At the DFT (PBE) level, the (100) surface of TiIrO4 [I-4m2] (7.7 Å film) shows a density of states within about 0.2 eV of the Fermi level of 0.350 states/eV per atom.

At the DFT (PBE) level, a (10-10) film of zirconium(III) nitride (≈8-Å-thick layer) shows a density of states within about 0.2 eV of the Fermi level of 0.370 states/eV per atom.

At the vdW-DF-C09 level, MgPbCSe [R3m] shows a density of states within about 0.2 eV of the Fermi level of 0.228 states/eV per atom and a mean Fermi velocity of 2.647 10⁵ m/s.

At the DFT (PBE) level, a (100)-oriented surface of Cu3Ti-type Cu3Sn (8.5-Å-thick slab) shows a density of states within about 0.2 eV of the Fermi level of 0.313 states/eV per atom.